Calculated properties

Formula, Symmetry, Case, Method, Remark, Result
Nb₂Se, C2/m, -, r2SCAN, -, mean on site force constant (Nb) 176 N/m; mean on site force constant (Se) 150 N/m
TiSc₂Ag₂S₆, P3̄1m, -, r2SCAN, -, "rms displacement at 298 K (Ag, c) 0.110 Å; rms displacement at 298 K (Ag, perpendicular to c) 0.215 Å; rms displacement at 298 K (Sc, c) 0.099 Å; rms displacement at 298 K (Sc, perpendicular to c) 0.089 Å; rms displacement at 298 K (Ti, c) 0.118 Å; rms displacement at 298 K (Ti, perpendicular to c) 0.098 Å"
rhombohedral B4C, R-3m, -, r2SCAN + spin-orbit coupling, -, undoped Seebeck coefficient (900 K) 356 μV/K
AgBiFe₂O₈, P1, -, PBEsol+U, signs depend on the cell's orientation, piezoelectric strain coefficient (d31) 2.9 pC/N; piezoelectric strain coefficient (d32) 0.5 pC/N; piezoelectric strain coefficient (d33) -4.8 pC/N; piezoelectric strain coefficient (d34) 4.5 pC/N; piezoelectric strain coefficient (d35) 5.5 pC/N; piezoelectric strain coefficient (d36) 14.0 pC/N
B2 ScRh, Pm-3m, electrons, r2SCAN + spin-orbit coupling, "The undoped crystal's own electrons and holes change the coefficient by 10 μV/K or more up to 10²¹ per cm³ at 300 K, up to 10²¹ at 600 K and up to 10²¹ at 900 K, and the second set's often at heavier doping and lower temperature too. Those values hang on the overlap, and on giving electrons and holes the same relaxation time", Seebeck coefficient at 900 K (doping 1e+18 per cm³) -8 μV/K; Seebeck coefficient at 900 K (doping 1e+19 per cm³) -8 μV/K; Seebeck coefficient at 900 K (doping 1e+20 per cm³) -9 μV/K; Seebeck coefficient at 900 K (doping 1e+21 per cm³) -15 μV/K
Sr₄O₄Se₃, Pm, -, r2SCAN, signs depend on the cell's orientation, second-harmonic coefficient (d32) 6.33 pm/V; second-harmonic coefficient (d33) 2.94 pm/V; second-harmonic coefficient (d11) 0.61 pm/V; second-harmonic coefficient (d31) -0.46 pm/V; second-harmonic coefficient (d12) 0.45 pm/V; second-harmonic coefficient (d13) 0.28 pm/V
Be₁₃Eu, Fm3̄c, -, PBEsol, -, resistivity at 300 K 18.0 μΩ cm
ordered GeTe₀.₅Se₀.₅, R3m, electrons as charge carriers, r2SCAN + spin-orbit coupling, "The undoped crystal's own electrons and holes change the coefficient by 10 μV/K or more up to 10¹⁸ per cm³ at 300 K, up to 10¹⁹ at 600 K and up to 10²⁰ at 900 K, and the second set's often at heavier doping and lower temperature too. Those values hang on the gap, and on giving electrons and holes the same relaxation time. r2SCAN usually makes a gap too narrow. HSE06 gives these bands a gap of 0.30 eV", Seebeck coefficient at 300 K (doping 1e+18 per cm³) -254 μV/K; Seebeck coefficient at 300 K (doping 1e+19 per cm³) -271 μV/K; Seebeck coefficient at 300 K (doping 1e+20 per cm³) -112 μV/K; Seebeck coefficient at 300 K (doping 1e+21 per cm³) -31 μV/K
lithium metaplumbate, C2/c, -, r2SCAN, -, highest polar longitudinal frequency 681 cm-1
β-titanium(III) bromide, -, T = 300 K, r2SCAN+U+rVV10, -, median speed (heat carriers along the worst direction) 0.94 km/s; median lifetime (heat carriers along the worst direction) 11 ps
stibnite antimony(III) sulfide, -, -, HSE06 + spin-orbit coupling, -, undoped Seebeck coefficient (900 K) -510 μV/K
6-manganese tetraphosphide, -, electrons as charge carriers, r2SCAN + spin-orbit coupling, "The undoped crystal's own electrons and holes change the coefficient by 10 μV/K or more up to 10¹⁸ per cm³ at 600 K and up to 10²⁰ at 900 K, and the second set's often at heavier doping and lower temperature too. Those values, of which some even have their sign reversed, hang on the gap, and on giving electrons and holes the same relaxation time. r2SCAN usually makes a gap too narrow. HSE06 gives these bands a gap of 1.61 eV", Seebeck coefficient at 300 K (doping 1e+18 per cm³) -654 μV/K; Seebeck coefficient at 300 K (doping 1e+19 per cm³) -456 μV/K; Seebeck coefficient at 300 K (doping 1e+20 per cm³) -261 μV/K; Seebeck coefficient at 300 K (doping 1e+21 per cm³) -83 μV/K
Cr₂FeSeS₃, Cm, -, r2SCAN+U and HSE06, -, electronic permittivity 8.90; ionic permittivity 4.67; refractive index 2.98; birefringence 0.287; reflectance below the gap 0.248; electronic polarisability 22.1 Å³ per formula unit
nitrate of potash phase IV, -, holes, HSE06 + spin-orbit coupling, "The holes are so heavy that they may hop rather than move in bands, which the calculation assumes", highest power factor over relaxation time (300 K) 7.5 ×10¹⁰ W/(m K² s); highest power factor over relaxation time (600 K) 6.8 ×10¹⁰ W/(m K² s); highest power factor over relaxation time (900 K) 5.2 ×10¹⁰ W/(m K² s)
NdRbTe₂, R3̄m, T = 300 K, r2SCAN+rVV10, -, lattice thermal conductivity (a) 2.9 W/(m K); lattice thermal conductivity (b) 2.9 W/(m K); lattice thermal conductivity (c) 1.9 W/(m K)
CrO₅P, Pnma, -, r2SCAN+U, -, mean phonon frequency (Cr) 389 cm-1; mean phonon frequency (P) 629 cm-1; mean phonon frequency (O) 504 cm-1